DFT results

Calculations on a Ga atom (bonded to 4 O; 3.83 Å from the defect) at interstitial H (charge +1; as a hydroxyl; nearest metals Ga at 2.4 Å, Ga at 2.6 Å, Zn at 2.7 Å, Zn at 2.9 Å and In at 3.2 Å) in amorphous InGaZnO4 of low density (4.75 g/cm³) with DFT (r2SCAN) (remark: not checked against measurements; a learned potential made the glass; without the cell's charged background, about 0.2 eV higher per unit of positive charge; with the core hole its sign may differ) yield an initial-state Ga 1s binding-energy shift (relative to its element's mean in the defect-free film) of 0.22 eV and an initial-state Ga 1s binding-energy shift (relative to the same atom without the defect) of 0.04 eV.

Calculations on CoCl⁺ formation from gas-phase CoHCl (e⁻ + CoHCl → CoCl⁺ + H + 2e⁻) with r²SCAN-D4//ωB97X-D3(BJ) (remark: not checked against measurements) yield a thermochemical threshold energy at 0 K of 11.32 eV.

With DFT (LDA), we obtain for dual cation-doped m-HfO2 (P21/c) with Gd on 3.12% and Sc on 3.12% of cation sites and charge-compensating vacancies on 1.56% of O sites (stress-free, one quasi-random Hf30GdScO63 cell) (remark: not checked against measurements) an energy relative to the polar Pca21 phase of -43.3 meV per formula unit.

Calculations on the reaction AlCl2* + NiCl2* → AlCl3* + NiCl* on the Al/Ni-terminated NiAl(110) surface with harmonic transition-state theory on rev-vdW-DF2 (remark: this method missed its lab check on barriers; the saddle is only one stage's, and another may be higher; DFT didn't follow the whole path) yield a log10 of the forward rate constant in s⁻¹ (200 °C, per site at unit coverages) of 8.7, a log10 of the forward rate constant in s⁻¹ (300 °C, per site at unit coverages) of 9.3, a log10 of the forward rate constant in s⁻¹ (400 °C, per site at unit coverages) of 9.7 and a log10 of the backward rate constant in s⁻¹ (300 °C, per site at unit coverages) of 8.8.

With rev-vdW-DF2, we obtain for the band of the Si-O stretch of OH bonded to Si (mixed with the motion of the slab's own bonds; the lower in wavenumber of 2 such; 2 modes per cell) at the reacting site before the step O-H* + O-HfCl3* → (O)2HfCl2* + HCl (earlier: HfCl4 binds at O-H and loses Cl as HCl) on a-SiO2 (4.1 OH/nm²) (1.5 nm² cell) (remark: such values missed their lab check in r2SCAN+rVV10; one small patch, and a learned potential made the glass) a harmonic wavenumber (intensity-weighted mean) of 947 cm-1.

Calculations on the B step (close-packed, with a triangular microfacet) on the (111) surface of NiSi2 (fluorite structure, unreconstructed, terrace ending in a whole Si-Ni-Si layer, one layer high, from the vicinal (110) surface with terraces 4.4 Å wide, third lowest-energy edge termination in PBEsol at midway chemical potentials, whose least coordinated atom is Si with 3 neighbours, with 1 more Si atom per period than the crystal and its terraces would have, for the Si atom with 7 neighbours within 2.80 Å) with DFT-PBEsol yield an outward displacement from the bulk site (normal to the vicinal surface) of 0.12 Å and a mean change in its bond lengths from the bulk of 1.9 %.

Calculations on the gas-phase dissociative ionization e⁻ + VMe → V⁺ + CH3 + 2 e⁻ with B2GP-PLYP-D3(BJ)//ωB97X-D3(BJ) (remark: not checked against measurements) yield a thermochemical threshold energy at 0 K of 8.77 eV.

With LAK on r²SCAN geometries, we obtain for a Zn atom (bonded to 4 O; 3.18 Å from the defect) at an O vacancy (charge +2; the missing O was bonded to 3 In; nearest metals In at 2.4 Å, In at 2.6 Å, In at 2.9 Å, In at 2.9 Å and Zn at 3.2 Å) in a-InGaZnO (In:Ga:Zn = 10:1:1) (remark: such values missed their lab check; a learned potential made the glass) a quadrupole coupling C_Q of ⁶⁷Zn of -21.2 MHz.

Calculations on SiH2Cl adsorbed on the Rh(111) surface with rev-vdW-DF2 (remark: this method missed its lab check; some starts fell apart, so it may be short-lived) yield a formation energy (against SiH4(g), HCl(g) and H2(g)) of -2.27 eV.

With r²SCAN ΔSCF on r²SCAN+rVV10 geometries, we obtain for a surface Hf atom (bonded to 7 O; 2.5 Å below the adsorbate-free surface's top heavy atom) beside reacted HCl (split into Cl (on Hf) and H (on O)) on OH-terminated amorphous HfO2 (6.7 OH nm⁻²) (coverage 0.84 per nm²) (remark: its lab check passed, but had no case like this; one small patch, and a learned potential made the glass; other products may be lower; less sure for a transition metal in a compound) a core-level Hf 4f7/2 binding-energy shift (relative to the substrate's own line) of 0.62 eV, an initial-state part of the Hf 4f7/2 shift (relative to the substrate's own line) of 0.44 eV and a final-state (screening) part of the Hf 4f7/2 shift (relative to the substrate's own line) of 0.18 eV.

With r²SCAN on HSE06 geometries, we obtain for substitutional C on the Al site (CAl) in alpha-Al2O3 (charge +3, spin 1, about C1 symmetry, nucleus: Al with 6 O at 1.83 to 1.99 Å, 1.85 Å from the atom with the most spin) a net spin on the atom (in its Voronoi cell) of -0.008 electrons.

Calculations on Si dangling bond back-bonded to two Si and one O near the SiO2/Si(001) interface (1.2 Å into the Si from interface 1, total charge 0, reaction: Si• + H2O → Si-OH + H) with LC-ωPBE (remark: one path at one site in one model; the released atom ends up bonded, not free; an end point may not be fully relaxed; the path dips below its start; not checked against measurements) yield a reaction energy (final less initial state) of -0.66 eV.